Computed values

vdW-DF3-opt2 predicts that Ti5In2Bi (100) (I4/mmm) (film thickness 8.4 Å) has a calculated band gap of 0.00 eV. r2SCAN meta-GGA gives BaPdPb3 (Fmm2) a lattice constant a of 7.219 Å, a lattice constant b of 7.226 Å, a lattice constant c of 11.53 Å, a density of 9.559 g/cm³, a mean distance to the nearest neighbour of 2.947 Å and a mean distance from Ba to its 17 nearest neighbours of 3.872 Å. HSE12s+SOC predicts that Ca3Ag2 (100) (P4/mbm) (film thickness 4.0 Å) has a work function of 2.76 eV. HSE06 hybrid DFT gives a neutral Ti monovacancy in TiSnS4 (P2221) (24-atom supercell) a calculated widest gap near the Fermi level of 1.210 eV and a calculated gap between filled and empty levels of 1.210 eV. r2SCAN+SOC predicts that the (100) surface of CaYAgS3 (P21/m) (7.3 Å film) has an electron affinity of 4.01 eV. r2SCAN+D4 predicts that Ga4BP4Sb (11-20) (R3m) (film thickness 5.7 Å) has a density of states within about 0.2 eV of the Fermi level of 0.116 states/eV per atom. r2SCAN+D3(BJ)+SOC gives Nb at the Zr position (site 1 of 2) in ordered Hf0.25Zr0.5Ti0.25N (P4mm) (1-in-8 replacement) a density of states within about 0.4 eV of the Fermi level of 0.357 states/eV per atom. MACE-MPA-0 (machine-learned potential) predicts that a neutral Cu interstitial in Cd2SeTe (Pm) (24-atom cell, from the pure elements) has a formation energy of 1.20 eV. r2SCAN meta-GGA gives AuCu2Ag (P4/mmm) a calculated band gap of 0.00 eV. HSE06 hybrid DFT gives Al substituting for As (next to 6 Cr and 3 Ti) in TiCrAs (P-62m) (1 in 9) a density of states within about 0.4 eV of the Fermi level of 0.348 states/eV per atom, a spin polarisation near the Fermi level of -73.84 % and a largest spin moment on one atom of 1.754 μB. DFT (PBEsol) predicts that Co5Ge3 (10-11) (P63/mcm) (film thickness 7.4 Å) has a calculated band gap of 0.00 eV. HSE06 hybrid DFT predicts that ScAgSn (P63mc) (remark: doubtful: it includes the strain energy of another functional's geometry) has a formation energy of -0.53 eV per atom. PBEsol+DMFT gives the (100) surface of LaMnRuP2 (I-4m2) (4.0 Å film) a calculated band gap of 0.00 eV. HISS+SOC predicts that ordered In0.5Ga0.5P0.25Sb0.75 (11-20) (P3m1) (film thickness 6.5 Å) has an electron affinity of 4.24 eV. DFT (PBEsol) predicts that Li at the Mg position (site 1 of 2) in Mg3VO4 (Cmmm) (1-in-12 replacement) (remark: doubtful) has a net spin moment of the cell of 0.260 μB and a largest spin moment on one atom of 2.038 μB. MACE-MPA-0 (machine-learned potential) predicts that the (100) surface of ZrMo4 (I4/m) (3.6 Å film) has a surface energy of 2.39 J/m². r2SCAN meta-GGA predicts that Pd4Ag3 (I4/mmm) has a calculated band gap of 0.00 eV. r2SCAN+rVV10 predicts that W at the Cr position in V3Cr2 (I4/mmm) (1-in-10 replacement) has a density of states within about 0.4 eV of the Fermi level of 1.150 states/eV per atom. HSE06+D3(BJ) gives ordered In0.75Ga0.25Se0.75S0.25 (Pm) (remark: doubtful: it includes the strain energy of another functional's geometry) a formation energy of -0.63 eV per atom. PET-MAD-S 1.6 (machine-learned potential) gives LaN2 (I4/mmm) a formation energy of -1.01 eV per atom. r2SCAN+D3(BJ) gives a freestanding sheet of LiYI4 (P2/m) (1 ML) an ionization energy of 6.64 eV. r2SCAN meta-GGA predicts that CsBeBr3 (010) (Cmc21) (film thickness 7.1 Å) has an ionization energy of 6.61 eV. HSE06+D3 predicts that a freestanding sheet of HfSnPtSe6 (Cm) (1 ML) has a calculated smallest direct gap of 1.887 eV. r2SCAN+SOC gives Ca2LaYIr2Zn2 (C2) (remark: doubtful: it includes the strain energy of another functional's geometry) a formation energy of -0.52 eV per atom. r2SCAN+SOC predicts that the (11-20) surface of HfZr2NbN4 (R-3m) (4.8 Å film) has a density of states within about 0.2 eV of the Fermi level of 0.624 states/eV per atom. HSEsol gives Hf2AuN (P63/mmc) a density of states within about 0.4 eV of the Fermi level of 0.340 states/eV per atom. PET-OMat-S+D3(BJ) (machine-learned potential) gives MgAgInSe3 (010) (Cm) (film thickness 6.4 Å) a surface energy of 0.53 J/m². r2SCAN meta-GGA predicts that SrNbO3 (100) (I4/mcm) (film thickness 8.5 Å) has a work function of 2.67 eV. PET-OMAD-S (machine-learned potential) gives Pd3Cu3Au2 (Cmmm) a bulk modulus of 169 GPa. r2SCAN meta-GGA predicts that a neutral Cu-on-Al antisite (next to 6 Al, 3 Co and 3 Cu) in CoCuAl4 (P3m1) (24-atom cell) has a mean outward shift of the defect site's first shell of neighbours of -0.015 Å and a largest shift of a host atom of 0.125 Å. WC predicts that Mo at the W position in HfWRuC (P-6m2) (1-in-8 replacement) has a substitution energy of 0.00 eV. DFT (PBEsol) gives Zr at the Hf position (next to 6 Au and 4 Rh) in Hf2RhAu3 (P4mm) (1-in-8 replacement) a density of states within about 0.4 eV of the Fermi level of 0.450 states/eV per atom.